crystal & system & theory & remark & result \\
\hline
Ru-doped Σ7 (321)[-111] symmetric tilt grain boundary in fcc Ir & one solute per 0.83 nm² of boundary area & GGA-PBEsol & only its sign in r2SCAN was checked against measurements & Rice-Wang change in work of separation per solute atom, solute at its most stable site on either fracture surface (negative if embrittling) -0.04 eV \\
Ti-for-Si substitution at the CSL interface of tetragonal WSi$_{2}$(110) and TiN(111) (N-terminated) & 0.71 nm² of interface per solute atom, surface cell ratio 4:9, relative rotation 0.2°, residual TiN strain 1.2% / 0.4% & GGA-PBEsol & the same calculation in r2SCAN missed its lab check; an idealized interface, with no sites tried inside the TiN; the fracture surfaces are metastable & Rice-Wang embrittlement energy per solute atom, signed negative for embrittlers and positive for cohesion enhancers, solute ending up on the TiN fracture surface -0.91 eV \\
Sb_Si at the coincidence interface of tetragonal MoSi$_{2}$(110) with TiN(001) & 1.06 nm² of interface per solute atom, surface cell ratio 6:12, relative rotation 1.7°, residual TiN strain 2.7% / -3.8% & GGA-PBEsol & the same calculation in r2SCAN missed its lab check; an idealized interface, with no sites tried inside the TiN & Rice-Wang embrittlement energy per solute atom, signed negative for embrittlers and positive for cohesion enhancers, solute ending up on the MoSi$_{2}$ fracture surface -1.29 eV \\
interstitial B at the metastable form of the coincidence interface of Si-terminated NiSi2(111) with N-terminated TiN(111) & 0.88 nm² of interface per solute atom, surface cell ratio 7:12, relative rotation 10.9°, residual TiN strain -2.8% / -2.8% & GGA-PBEsol & the same calculation in r2SCAN missed its lab check; an idealized interface, with no sites tried inside the TiN; the clean interface may be only metastable; the conductor would break within itself first; the fracture surfaces are metastable & Rice-Wang embrittlement energy per solute atom, signed negative for embrittlers and positive for cohesion enhancers, solute ending up on the TiN fracture surface -2.69 eV \\